DFT results

[r2SCAN] TaRu₅Si₄, (101) thin film, slab thickness of about 9 Å, indexed in the ordered cell, Ru atoms nearest the surface replaced with Mo: work function φ = 4.6 eV